Relaxed structures from a DFT study of an O vacancy near the interface of amorphous SiO2 on β-Ga2O3(-201)

They can include metastable forms and reference structures, such as a clean host or a free molecule. Learned potentials proposed many of the starting structures, and made any amorphous part.

A reaction's end (Ga60H2O155Si33), relaxed in r2SCAN:
250
Lattice="10.5862 0 0 0.3246 10.5813 0 0 0 27.0751" pbc="T T T"
Ga 4.089 6.863 0.299
Ga 7.985 0.618 0.381
Ga 10.263 2.905 0.644
Ga 1.757 4.782 0.69
O 9.783 1.119 0.831
O 3.511 5.187 0.838
O 5.816 7.196 0.896
O 8.04 9.419 0.903
O 8.954 6.541 1.048
O 1.427 3.045 1.119
O 2.045 0.352 1.233
Ga 6.368 8.86 1.328
O 10.738 8.902 1.265
O 6.94 1.663 1.424
O 3.024 8.029 1.376
O 4.114 2.397 1.484
O 6.295 4.492 1.458
O 5.132 10.135 1.534
O 9.071 3.873 1.579
O 0.829 6 1.683
Ga 4.558 4.11 2.217
Ga 0.154 0.097 2.283
Ga 7.443 3.259 2.318
Ga 6.587 6.122 2.322
Ga 9.03 8.483 2.283
Ga 5.316 1.233 2.354
Ga 2.473 2.116 2.416
Ga 1.477 7.563 2.431
Ga 3.524 9.626 2.425
Ga 9.693 5.478 2.537
O 7.202 8.009 2.976
O 0.79 1.543 3.319
O 1.708 9.328 3.331
O 9.528 10.073 3.27
O 2.982 3.7 3.402
O 7.955 5.321 3.45
O 5.081 5.696 3.381
O 10.041 7.3 3.417
O 3.489 0.761 3.467
O 5.785 2.892 3.465
O 6.37 0.111 3.644
O 8.536 2.294 3.663
O 0.136 4.397 3.733
O 4.542 8.551 3.676
O 2.324 6.55 3.786
Ga 8.037 0.621 4.179
Ga 10.232 2.7 4.207
Ga 1.848 4.835 4.242
Ga 4.05 6.884 4.268
Ga 6.2 9.054 4.266
Ga 1.554 9.432 5.23
Ga 3.427 0.946 5.314
Ga 5.606 3.091 5.275
Ga 7.785 5.234 5.296
Ga 9.948 7.33 5.288
O 3.231 9.846 5.849
O 5.111 1.415 5.881
O 7.296 3.562 5.872
O 9.475 5.658 5.894
O 1.042 7.779 5.856
O 0.067 0.051 6.01
O 6.593 6.428 6.019
O 8.737 8.524 5.989
O 7.902 0.727 6.057
O 2.272 2.156 6.08
O 10.107 2.824 6.078
O 4.45 4.268 6.081
O 1.692 4.926 6.104
O 3.862 7.038 6.109
O 6.029 9.173 6.088
Ga 9.406 10.05 7.036
Ga 6.114 0.371 7.131
Ga 0.716 1.571 7.084
Ga 8.316 2.47 7.08
Ga 2.911 3.679 7.123
Ga 10.523 4.555 7.111
Ga 5.069 5.8 7.104
Ga 2.098 6.676 7.088
Ga 7.216 7.933 7.103
Ga 4.25 8.809 7.122
O 9.519 1.228 8.086
O 3.294 5.423 8.121
O 0.554 6.09 8.128
O 5.466 7.556 8.095
O 2.701 8.209 8.111
O 7.635 9.686 8.083
O 4.874 10.363 8.119
O 6.796 1.885 8.181
O 1.123 3.323 8.159
O 8.97 3.956 8.174
O 10.429 8.965 8.247
O 1.722 0.501 8.322
O 6.117 4.73 8.321
O 8.267 6.827 8.292
O 3.942 2.622 8.378
Ga 9.96 7.291 8.828
Ga 7.796 5.159 8.91
Ga 1.532 9.404 8.855
Ga 3.4 0.953 8.976
Ga 5.617 3.075 8.976
Ga 9.373 1.35 9.927
Ga 0.981 3.432 10.036
Ga 3.15 5.536 9.976
Ga 5.294 7.68 9.958
Ga 7.455 9.829 9.953
O 7.018 8.101 10.41
O 9.179 10.257 10.411
O 4.846 5.976 10.472
O 0.437 1.779 10.587
O 2.663 3.885 10.613
O 2.042 6.785 10.743
O 9.849 7.325 10.682
O 4.212 8.935 10.672
O 1.344 9.443 10.691
O 6.006 0.376 10.824
O 3.181 1.153 10.79
O 5.635 3.247 10.836
O 7.687 5.21 10.783
O 10.379 4.584 10.916
O 8.339 2.292 11.261
Ga 8.011 7.049 11.606
Ga 10.252 9.182 11.61
Ga 0.516 6.188 11.684
Ga 2.719 8.378 11.729
Ga 5.762 4.934 11.808
Ga 1.522 0.701 11.899
Ga 6.456 1.846 11.983
Ga 3.583 2.808 12.012
Ga 8.797 4.144 11.982
Ga 4.698 10.457 11.956
O 8.683 8.656 12.47
O 6.412 6.477 12.632
O 10.418 0.168 12.658
O 2.974 10.005 12.69
O 4.796 1.593 12.794
O 0.756 7.876 12.826
Ga 9.159 1.413 12.916
O 1.969 2.303 12.923
O 4.229 4.429 12.853
O 9.03 5.969 12.932
O 1.454 5.153 12.985
O 3.693 7.284 12.959
O 7.041 3.7 13.166
O 5.736 9.376 13.188
O 9.721 3.107 13.336
O 7.523 0.746 13.359
Ga 3.116 5.706 13.587
Ga 7.513 9.513 13.555
Ga 0.88 3.538 13.711
Ga 5.415 7.635 13.702
Si 8.487 6.59 14.418
O 7.43 7.842 14.539
Si 0.64 7.889 14.463
Si 7.078 3.884 14.825
O 1.743 6.82 15.02
O 9.849 7.248 15.037
O 0.938 9.388 14.963
O 7.923 5.247 15.16
O 0.777 4.167 15.427
O 4.795 7.222 15.361
O 7.699 2.544 15.525
O 5.601 4.074 15.481
O 9.348 0.447 15.726
O 3.171 5.08 15.705
Si 1.546 5.462 15.947
Si 0.582 10.457 16.122
O 1.253 1.166 16.286
O 3.546 2.625 16.324
Si 8.119 1.271 16.43
Si 4.287 4.063 16.397
Si 4.803 8.003 16.733
O 6.871 0.297 16.829
O 3.861 9.35 16.839
O 6.333 8.445 17.108
Si 2.333 2.002 17.2
O 0.909 5.996 17.303
O 0.604 9.548 17.448
O 8.733 1.78 17.835
O 4.56 4.545 17.932
O 4.167 7.097 17.941
Si 6.736 9.756 17.953
O 1.769 3.235 18.109
O 7.78 4.175 18.186
O 2.986 0.997 18.262
Si 3.791 10.05 18.315
O 9.04 6.43 18.586
Si 10.655 6.218 18.666
Si 4.805 5.908 18.817
O 5.36 10.087 18.809
Si 8.035 2.754 18.913
O 6.382 6.255 18.927
Si 1.001 9.126 18.959
O 7.992 9.485 18.953
Si 7.796 5.523 19.095
O 2.596 9.342 19.189
O 0.68 7.572 19.292
H 10.603 2.224 19.424
O 6.63 2.141 19.488
Si 0.903 3.367 19.496
O 0.26 4.861 19.512
O 10.546 10.034 19.83
H 8.915 2.891 20.05
Si 8.972 9.807 20.212
O 4.17 5.88 20.315
O 7.901 5.049 20.641
O 8.074 0.54 20.942
O 1.583 3.273 20.942
Si 6.799 1.531 21.002
O 9.008 8.609 21.305
O 5.463 0.724 21.395
O 3.254 10.261 21.754
Si 4.365 5.639 21.93
O 7.227 2.749 21.983
Si 7.269 4.374 21.981
O 3.558 2.297 22.138
O 5.722 4.792 22.112
Si 4.072 0.786 22.211
Si 2.383 3.375 22.327
O 3.073 4.824 22.471
O 0.813 8.78 22.543
Si 9.744 8.686 22.754
Si 2.103 9.749 22.843
O 4.508 6.944 22.884
O 8.221 4.9 23.169
O 1.131 0.56 23.309
O 9.219 10.056 23.474
O 1.443 3.074 23.641
O 9.24 7.368 23.553
O 4.406 0.554 23.772
O 3.002 9.156 24.047
Si 8.225 6.214 24.121
O 6.688 6.629 24.265
Si 0.909 1.725 24.379
Si 5.191 7.207 24.366
O 5.504 8.79 24.625
Si 4.334 9.875 24.679
O 9.919 1.617 24.757
Si 8.963 0.27 24.885
O 8.703 5.794 25.589
O 4.243 6.714 25.565
O 7.656 0.768 25.663
O 1.688 1.449 25.792
O 9.86 9.688 25.884
O 4.04 10.412 26.175
O 10.789 7.24 26.297
O 1.732 9.417 26.325
Si 2.22 0.183 26.679
O 10.704 4.642 26.704
Si 0.316 8.792 26.687
Si 9.767 6.042 26.756

A reaction's end (Ga60H2O155Si33), relaxed in HSE06:
250
Lattice="10.5862 0 0 0.3246 10.5813 0 0 0 27.0751" pbc="T T T"
Ga 4.123 6.878 0.305
Ga 8.015 0.61 0.382
Ga 10.277 2.916 0.673
Ga 1.769 4.793 0.69
O 3.525 5.199 0.806
O 9.794 1.135 0.852
O 5.841 7.201 0.926
O 8.066 9.417 0.914
O 1.452 3.046 1.091
O 8.98 6.558 1.076
O 2.106 0.338 1.2
O 10.784 8.899 1.283
O 6.958 1.66 1.415
O 3.059 8.018 1.407
Ga 6.396 8.862 1.352
O 4.138 2.404 1.486
O 6.308 4.495 1.477
O 5.154 10.133 1.538
O 9.083 3.882 1.602
O 0.849 5.998 1.703
Ga 4.568 4.116 2.212
Ga 0.162 0.095 2.288
Ga 5.334 1.237 2.346
Ga 7.451 3.251 2.316
Ga 6.594 6.123 2.345
Ga 9.049 8.478 2.292
Ga 2.491 2.118 2.395
Ga 1.502 7.565 2.441
Ga 3.54 9.633 2.428
Ga 9.703 5.485 2.559
O 7.215 8.026 2.994
O 0.799 1.554 3.293
O 1.72 9.336 3.339
O 9.539 10.075 3.27
O 2.981 3.713 3.376
O 5.079 5.703 3.383
O 10.048 7.303 3.433
O 3.49 0.769 3.465
O 5.796 2.889 3.467
O 7.961 5.342 3.467
O 6.381 0.117 3.646
O 8.547 2.289 3.665
O 0.147 4.394 3.743
O 4.553 8.559 3.688
O 2.332 6.554 3.803
Ga 8.047 0.62 4.183
Ga 10.241 2.698 4.207
Ga 1.857 4.837 4.243
Ga 4.056 6.895 4.273
Ga 6.206 9.068 4.275
Ga 1.554 9.428 5.238
Ga 3.424 0.942 5.312
Ga 5.609 3.082 5.277
Ga 7.784 5.232 5.309
Ga 9.946 7.328 5.301
O 5.107 1.409 5.88
O 7.296 3.558 5.871
O 9.475 5.655 5.897
O 1.039 7.778 5.86
O 3.23 9.845 5.851
O 0.066 0.041 6.024
O 6.593 6.419 6.039
O 8.737 8.515 6.011
O 7.904 0.72 6.059
O 2.272 2.145 6.093
O 10.108 2.813 6.078
O 4.452 4.254 6.092
O 1.694 4.918 6.105
O 3.863 7.033 6.114
O 6.029 9.17 6.094
Ga 9.398 10.046 7.045
Ga 6.102 0.367 7.138
Ga 0.708 1.565 7.09
Ga 8.31 2.464 7.082
Ga 2.906 3.673 7.124
Ga 10.518 4.549 7.113
Ga 5.062 5.794 7.108
Ga 2.092 6.671 7.089
Ga 7.207 7.93 7.114
Ga 4.241 8.807 7.128
O 9.503 1.226 8.095
O 3.281 5.418 8.124
O 0.542 6.091 8.124
O 5.452 7.556 8.101
O 2.687 8.209 8.108
O 7.617 9.686 8.092
O 4.856 10.365 8.119
O 6.78 1.887 8.171
O 1.109 3.32 8.163
O 8.957 3.958 8.166
O 1.707 0.492 8.33
O 6.105 4.725 8.33
O 8.255 6.82 8.302
O 10.415 8.957 8.258
O 3.928 2.619 8.389
Ga 9.945 7.283 8.834
Ga 7.784 5.152 8.914
Ga 1.517 9.396 8.863
Ga 3.381 0.952 8.979
Ga 5.606 3.07 8.978
Ga 9.353 1.336 9.937
Ga 0.957 3.422 10.038
Ga 3.132 5.523 9.977
Ga 5.275 7.67 9.962
Ga 7.428 9.821 9.962
O 6.995 8.092 10.412
O 9.152 10.247 10.412
O 4.822 5.969 10.473
O 0.417 1.771 10.582
O 2.633 3.879 10.617
O 9.824 7.3 10.687
O 4.192 8.915 10.689
O 1.318 9.412 10.696
O 5.982 0.367 10.834
O 3.147 1.144 10.791
O 5.629 3.241 10.835
O 7.668 5.196 10.788
O 2.036 6.766 10.769
O 10.366 4.572 10.937
O 8.32 2.288 11.267
Ga 7.978 7.033 11.613
Ga 10.222 9.168 11.611
Ga 0.503 6.18 11.686
Ga 2.703 8.367 11.742
Ga 5.729 4.922 11.808
Ga 1.488 0.698 11.908
Ga 6.417 1.845 11.997
Ga 3.537 2.796 12.019
Ga 8.775 4.134 11.986
Ga 4.665 10.451 11.958
O 8.646 8.644 12.464
O 10.377 0.17 12.636
O 6.365 6.469 12.631
O 2.938 10.001 12.684
O 4.75 1.585 12.787
O 4.191 4.418 12.836
O 0.679 7.851 12.831
Ga 9.116 1.407 12.919
O 1.923 2.306 12.928
O 1.418 5.156 13.017
O 8.947 5.933 12.954
O 3.65 7.28 13.008
O 6.964 3.65 13.203
O 5.698 9.371 13.186
O 7.48 0.741 13.345
O 9.683 3.096 13.345
Ga 7.475 9.51 13.535
Ga 3.09 5.683 13.592
Ga 0.835 3.537 13.731
Ga 5.382 7.635 13.72
Si 8.382 6.556 14.422
O 7.374 7.844 14.524
Si 0.523 7.874 14.461
Si 6.96 3.844 14.856
O 0.797 9.379 14.941
O 9.754 7.194 15.042
O 1.644 6.867 15.055
O 7.751 5.246 15.17
O 0.723 4.187 15.438
O 4.828 7.24 15.406
O 5.459 3.937 15.511
O 7.642 2.56 15.599
O 3.115 5.151 15.639
O 9.189 0.378 15.673
Si 1.473 5.499 15.934
Si 0.425 10.426 16.107
O 1.088 1.126 16.308
O 3.159 2.791 16.435
Si 4.131 4.074 16.403
Si 8.109 1.302 16.497
Si 4.841 8.036 16.763
O 3.861 9.351 16.838
O 6.855 0.427 17.048
O 6.352 8.538 17.138
Si 2.051 1.996 17.308
O 0.889 5.949 17.343
O 0.461 9.516 17.428
O 9.017 1.739 17.758
O 4.427 4.557 17.923
O 4.263 7.135 17.997
Si 6.687 9.813 18.06
O 2.97 1.034 18.197
O 8.239 4.15 18.222
Si 3.742 10.087 18.284
O 1.239 2.924 18.366
Si 10.666 6.284 18.703
O 9.053 6.524 18.666
Si 4.844 5.875 18.801
O 6.447 6.031 18.803
Si 0.927 9.165 18.929
O 5.279 10.119 18.856
Si 8.721 2.779 18.956
Si 7.905 5.461 19.105
O 2.514 9.417 19.127
O 7.867 9.483 19.121
O 0.724 7.618 19.293
O 7.332 2.24 19.657
Si 0.367 3.416 19.675
O 0.323 5.035 19.662
O 10.435 10.013 19.81
H 1.632 1.012 20.198
O 4.281 5.873 20.315
Si 8.918 9.73 20.324
H 0.935 0.925 20.423
O 7.934 4.966 20.655
Si 7.005 1.579 21.105
O 1.048 3.212 21.132
O 8.078 0.39 21.207
O 5.5 0.997 21.277
O 9.064 8.498 21.361
O 3.37 10.209 21.694
O 3.33 2.252 21.879
Si 4.37 5.549 21.915
Si 7.306 4.362 22.033
Si 4.091 0.859 22.079
O 5.728 4.692 22.127
O 7.382 2.746 22.154
Si 2.206 3.342 22.253
O 3.005 4.749 22.287
O 0.895 8.777 22.501
Si 9.845 8.628 22.783
Si 2.174 9.77 22.771
O 4.5 6.826 22.906
O 1.192 0.592 23.203
O 8.244 4.951 23.192
O 9.315 9.972 23.526
O 9.373 7.325 23.615
O 4.42 0.659 23.656
O 1.501 3.07 23.71
O 3.035 9.227 24.015
Si 8.27 6.246 24.154
O 6.747 6.718 24.239
Si 5.23 7.25 24.324
Si 0.954 1.685 24.352
O 5.531 8.855 24.429
Si 4.389 9.958 24.571
O 9.966 1.581 24.716
Si 9.031 0.237 24.898
O 8.689 5.817 25.637
O 4.328 6.825 25.576
O 7.715 0.729 25.658
O 1.711 1.358 25.756
O 9.967 9.723 25.94
O 4.122 10.436 26.097
O 0.223 7.234 26.32
O 1.841 9.331 26.351
Si 2.298 0.132 26.652
O 10.702 4.652 26.727
Si 0.394 8.778 26.712
Si 9.778 6.051 26.785

A reaction's end (Ga60H2O155Si33), relaxed in HSE06:
250
Lattice="10.5862 0 0 0.3246 10.5813 0 0 0 27.0751" pbc="T T T"
Ga 4.09 6.859 0.302
Ga 7.98 0.624 0.374
Ga 10.253 2.917 0.659
Ga 1.746 4.79 0.695
O 9.769 1.136 0.833
O 3.498 5.193 0.839
O 5.808 7.203 0.911
O 8.031 9.431 0.91
O 8.953 6.548 1.046
O 1.419 3.053 1.116
O 2.037 0.354 1.226
Ga 6.364 8.864 1.335
O 10.732 8.912 1.267
O 6.931 1.667 1.416
O 3.023 8.032 1.375
O 4.106 2.404 1.492
O 6.284 4.499 1.471
O 5.128 10.138 1.543
O 9.061 3.884 1.587
O 0.821 6.011 1.684
Ga 4.547 4.114 2.22
Ga 0.143 0.107 2.279
Ga 5.31 1.24 2.347
Ga 7.431 3.259 2.309
Ga 6.573 6.128 2.333
Ga 9.021 8.499 2.291
Ga 2.465 2.125 2.416
Ga 1.477 7.571 2.425
Ga 3.515 9.633 2.422
Ga 9.68 5.492 2.538
O 7.191 8.028 2.978
O 0.774 1.556 3.306
O 1.7 9.333 3.329
O 9.52 10.088 3.266
O 2.966 3.712 3.394
O 5.066 5.706 3.381
O 10.026 7.312 3.417
O 3.47 0.768 3.467
O 5.777 2.895 3.465
O 7.945 5.346 3.454
O 6.363 0.122 3.643
O 8.526 2.301 3.659
O 10.714 4.406 3.729
O 4.532 8.558 3.676
O 2.316 6.556 3.783
Ga 8.028 0.631 4.177
Ga 10.22 2.712 4.201
Ga 1.836 4.844 4.239
Ga 4.038 6.894 4.266
Ga 6.185 9.071 4.262
Ga 1.553 9.43 5.229
Ga 3.423 0.945 5.313
Ga 5.606 3.087 5.275
Ga 7.783 5.236 5.298
Ga 9.944 7.331 5.288
O 1.038 7.779 5.848
O 3.228 9.846 5.844
O 5.107 1.413 5.875
O 7.295 3.562 5.864
O 9.473 5.659 5.887
O 0.07 0.046 6.018
O 6.595 6.423 6.032
O 8.741 8.52 6
O 7.905 0.726 6.053
O 2.275 2.151 6.091
O 10.107 2.822 6.072
O 4.454 4.261 6.09
O 1.692 4.925 6.1
O 3.861 7.035 6.107
O 6.029 9.171 6.084
Ga 9.404 10.05 7.032
Ga 6.107 0.372 7.131
Ga 0.712 1.571 7.081
Ga 8.313 2.471 7.076
Ga 2.909 3.68 7.12
Ga 10.52 4.556 7.107
Ga 5.066 5.799 7.101
Ga 2.095 6.677 7.084
Ga 7.213 7.934 7.101
Ga 4.246 8.811 7.121
O 9.511 1.233 8.085
O 3.288 5.424 8.119
O 0.546 6.097 8.114
O 5.46 7.56 8.092
O 2.692 8.214 8.099
O 7.627 9.69 8.081
O 4.862 10.369 8.108
O 6.785 1.892 8.163
O 1.116 3.327 8.157
O 8.962 3.964 8.157
O 10.425 8.966 8.248
O 1.715 0.502 8.323
O 6.115 4.733 8.323
O 8.265 6.829 8.293
O 3.938 2.626 8.382
Ga 9.956 7.293 8.825
Ga 7.794 5.161 8.904
Ga 1.527 9.405 8.852
Ga 3.391 0.958 8.969
Ga 5.615 3.078 8.968
Ga 9.38 1.337 9.925
Ga 0.981 3.428 10.034
Ga 3.153 5.527 9.974
Ga 5.298 7.671 9.955
Ga 7.46 9.819 9.951
O 7.02 8.093 10.403
O 9.182 10.249 10.405
O 4.846 5.971 10.468
O 0.44 1.775 10.58
O 2.661 3.88 10.61
O 9.855 7.315 10.679
O 4.219 8.92 10.679
O 1.345 9.425 10.687
O 6.014 0.362 10.826
O 3.179 1.146 10.783
O 5.655 3.244 10.827
O 7.695 5.206 10.778
O 2.053 6.771 10.756
O 10.387 4.578 10.923
O 8.345 2.283 11.257
Ga 8.01 7.041 11.603
Ga 10.255 9.174 11.607
Ga 0.52 6.185 11.683
Ga 2.727 8.37 11.728
Ga 5.762 4.928 11.801
Ga 1.523 0.697 11.897
Ga 6.457 1.838 11.972
Ga 3.576 2.798 12.01
Ga 8.799 4.14 11.978
Ga 4.699 10.449 11.95
O 8.679 8.65 12.455
O 10.415 0.168 12.639
O 6.407 6.471 12.624
O 2.974 10.002 12.676
O 4.796 1.587 12.774
O 4.226 4.42 12.836
O 0.746 7.87 12.831
Ga 9.156 1.411 12.902
O 1.964 2.301 12.916
O 9.02 5.964 12.928
O 1.452 5.151 12.993
O 3.69 7.277 12.974
O 7.044 3.692 13.168
O 5.734 9.367 13.181
O 7.528 0.736 13.348
O 9.723 3.099 13.325
Ga 7.509 9.508 13.535
Ga 3.116 5.691 13.577
Ga 0.876 3.535 13.709
Ga 5.415 7.63 13.703
Si 8.479 6.584 14.408
O 7.431 7.839 14.522
Si 0.626 7.885 14.465
Si 7.077 3.879 14.822
O 1.726 6.822 15.029
O 9.837 7.24 15.032
O 0.913 9.384 14.966
O 7.915 5.245 15.153
O 0.789 4.16 15.423
O 4.814 7.232 15.371
O 7.696 2.544 15.53
O 5.6 4.069 15.477
O 9.357 0.464 15.747
O 3.172 5.087 15.689
Si 1.545 5.461 15.941
Si 0.585 10.457 16.128
O 1.269 1.155 16.29
O 3.541 2.642 16.327
Si 8.124 1.282 16.444
Si 4.287 4.075 16.393
Si 4.827 8.008 16.741
O 6.883 0.304 16.846
O 3.882 9.348 16.843
O 6.355 8.453 17.11
Si 2.343 1.996 17.202
O 0.914 5.97 17.308
O 0.613 9.551 17.45
O 8.731 1.793 17.847
O 4.566 4.563 17.922
O 4.2 7.111 17.957
Si 6.749 9.759 17.962
O 1.767 3.208 18.123
O 3.02 0.996 18.249
O 7.79 4.175 18.209
Si 3.808 10.049 18.314
O 9.066 6.412 18.615
Si 10.681 6.211 18.678
Si 4.827 5.913 18.822
O 5.372 10.079 18.815
Si 8.036 2.755 18.933
O 6.403 6.25 18.938
Si 1.011 9.129 18.956
O 7.999 9.486 18.964
Si 7.813 5.518 19.116
O 2.603 9.358 19.185
O 0.705 7.574 19.28
H 10.579 2.251 19.448
O 6.633 2.143 19.507
Si 0.914 3.365 19.511
O 0.312 4.872 19.541
O 10.551 10.027 19.827
H 8.915 2.882 20.074
Si 8.98 9.807 20.218
O 4.197 5.874 20.32
O 7.908 5.04 20.66
O 8.081 0.537 20.948
O 1.605 3.241 20.948
Si 6.809 1.528 21.015
O 9.021 8.611 21.31
O 5.472 0.726 21.407
O 3.269 10.254 21.765
Si 4.378 5.628 21.933
O 7.239 2.742 21.997
Si 7.276 4.364 21.996
O 5.73 4.779 22.124
Si 4.085 0.777 22.225
O 3.567 2.285 22.171
Si 2.394 3.364 22.334
O 3.082 4.814 22.462
O 0.822 8.781 22.548
Si 9.756 8.68 22.757
Si 2.113 9.747 22.847
O 4.517 6.927 22.892
O 8.226 4.893 23.182
O 1.145 0.561 23.304
O 9.252 7.357 23.545
O 9.227 10.04 23.484
O 1.446 3.073 23.643
O 4.427 0.534 23.78
Si 8.235 6.213 24.122
O 3.004 9.152 24.052
O 6.702 6.637 24.26
Si 0.913 1.722 24.373
Si 5.2 7.194 24.371
O 5.498 8.776 24.64
O 9.925 1.609 24.742
Si 4.335 9.864 24.685
Si 8.967 0.27 24.883
O 8.708 5.803 25.591
O 4.261 6.695 25.571
O 7.663 0.776 25.656
O 1.687 1.444 25.785
O 9.855 9.7 25.897
O 4.033 10.409 26.175
O 10.783 7.25 26.302
O 1.724 9.419 26.324
Si 2.215 0.182 26.675
O 10.696 4.651 26.714
Si 0.31 8.8 26.693
Si 9.767 6.05 26.763
